First-principles data

## rhombohedral K3Ir2O6 [No. 148], neutral Ir monovacancy (V_{Ir}) (site 2 of 3), 44-atom supercell
TM results
remark: doubtful: the run may have ended in a false, metastable or unconverged electronic or spin state
total spin moment m_s of the cell: 8.919 μ_B

## alpha-divanadium pentoxide, Zr dopant on a vanadium site (Zr_{V}), substituted fraction x = 1/8
optB88-vdW results
total spin moment m_s of the cell: 1 μ_B
maximum local spin moment: 0.813 μ_B

## rhombohedral Al6BAs7 [No. 160], neutral B monovacancy (V_{B}), 56-atom supercell
GGA-PBEsol results
remark: doubtful: the cell isn't fully relaxed
total spin moment m_s of the cell: 0.556 μ_B
maximum local spin moment: 0.043 μ_B

## perovskite yttrium orthoscandate, Te dopant on a Sc site (Te_{Sc}), substituted fraction x = 1/8
r²SCAN+D3(BJ) results
total spin moment m_s of the cell: 1 μ_B

## triclinic Bi2Sb4Se4Te5 [No. 1], neutral Se on the Sb site (Se_{Sb}) (site 2 of 4), 30-atom supercell
r²SCAN+D3(BJ) results
remark: doubtful
total spin moment m_s of the cell: 0.000 μ_B
maximum local spin moment: 0.000 μ_B

## monoclinic AsNbO4 [No. 4], neutral As interstitial (As_{i}), 24-atom supercell
WC results
total spin moment m_s of the cell: 1 μ_B
maximum local spin moment: 0.142 μ_B

## rhombohedral Ga5Al2Sb7 [No. 160], neutral Ga monovacancy (V_{Ga}) (site 4 of 5), 42-atom supercell
r²SCAN+rVV10 results
remark: doubtful
total spin moment m_s of the cell: 1 μ_B

## alpha-quartz silicon(IV) oxide [No. 154], Cd dopant on a Si site (Cd_{Si}), substituted fraction x = 1/18
GGA-PBEsol results
total spin moment m_s of the cell: 2 μ_B
maximum local spin moment: 0.297 μ_B

## M-type gadolinium orthotantalate [No. 15], Cl dopant on an O site (Cl_{O}) (4-fold site), substituted fraction x = 1/16
r²SCAN results
total spin moment m_s of the cell: 28.97 μ_B
maximum local spin moment: 6.771 μ_B

## Mn3Ir [Pm-3m], neutral Mn vacancy, 32-atom cell
r²SCAN results
total spin moment m_s of the cell: 96.49 μ_B
maximum local spin moment: 4.119 μ_B

## rhombohedral Mg3Zn4S2Se5 [No. 160], As dopant on a S site (As_{S}) (next to 4 Zn), substituted fraction x = 1/6
GGA-PBEsol results
remark: doubtful: the moment doesn't fit the electron count, so bands are partly filled on this k-mesh
total spin moment m_s of the cell: 0.750 μ_B
maximum local spin moment: 0.183 μ_B

## monoclinic Ca5MgS6 [No. 12], In dopant on a Ca site (In_{Ca}) (site 1 of 3), 20% In doping
TM results
remark: doubtful: the moment doesn't fit the electron count, so bands are partly filled on this k-mesh
total spin moment m_s of the cell: 0.875 μ_B
maximum local spin moment: 0.302 μ_B

## tetragonal MgCdSe2 [No. 115], P dopant on a Se site (P_{Se}), substituted fraction x = 1/16
WC results
total spin moment m_s of the cell: 0.951 μ_B
maximum local spin moment: 0.352 μ_B

## rhombohedral Mn2Cr3FeO8 [No. 166], neutral Mn monovacancy (V_{Mn}), 28-atom supercell
MS0 results
remark: doubtful: the moment doesn't fit the electron count, so bands are partly filled on this k-mesh
total spin moment m_s of the cell: 9.59 μ_B
maximum local spin moment: 4.331 μ_B

## Hf3Zr2Se10, neutral Se vacancy (site 3 of 5) in a sheet, 30-atom cell
MS1 results
remark: doubtful: the moment doesn't fit the electron count, so bands are partly filled on this k-mesh
total spin moment m_s of the cell: 0.671 μ_B
maximum local spin moment: 0.085 μ_B

## orthorhombic YAlO3 (yttrium monoaluminate) [No. 62], Pb dopant on an Y site (Pb_{Y}), substituted fraction x = 1/8
r²SCAN results
total spin moment m_s of the cell: 1 μ_B
maximum local spin moment: 0.201 μ_B

## orthorhombic SeS (selenium monosulfide) [No. 19], P dopant on a S site (P_{S}) (site 2 of 2), substituted fraction x = 1/16
TM results
total spin moment m_s of the cell: 0.999 μ_B
maximum local spin moment: 0.257 μ_B

## cooperite (platinous sulfide), Si dopant on a S site (Si_{S}), substituted fraction x = 1/16
SCAN+rVV10 results
total spin moment m_s of the cell: 1.946 μ_B
maximum local spin moment: 0.152 μ_B

## rhombohedral LiVSe2 [No. 160], Sn dopant on a vanadium site (Sn_{V}), substituted fraction x = 1/7
LDA results
remark: doubtful: the moment doesn't fit the electron count, so bands are partly filled on this k-mesh
total spin moment m_s of the cell: 0.534 μ_B
maximum local spin moment: 0.100 μ_B

## orthorhombic InS [Pnnm], Re substituting for In, 1 in 16
HSE06 results
total spin moment m_s of the cell: 2 μ_B
maximum local spin moment: 1.247 μ_B

## monoclinic Hf3VS2Se6 [No. 8], neutral S monovacancy (v_{S}) (next to 1 Hf and 2 V), 36-atom supercell
HSE06+D3(BJ) results
total spin moment m_s of the cell: 5 μ_B
maximum local spin moment: 2.028 μ_B

## triclinic PbFe2P4O14 [No. 2], neutral O monovacancy (V_{O}) (site 5 of 7), 42-atom supercell
LDA results
remark: not the ground state
total spin moment m_s of the cell: 20 μ_B
maximum local spin moment: 4.199 μ_B

## tetragonal Cs2MoOBr5 [No. 107], N dopant on an O site (N_{O}), substituted fraction x = 1/4
GGA-PBEsol results
remark: doubtful: the moment doesn't fit the electron count, so bands are partly filled on this k-mesh
total spin moment m_s of the cell: 2.747 μ_B
maximum local spin moment: 0.408 μ_B

## triclinic Na4MoN2O2 [No. 2], F dopant on an O site (F_{O}) (4-fold site), substituted fraction x = 1/8
LDA results
total spin moment m_s of the cell: 1 μ_B
maximum local spin moment: 0.514 μ_B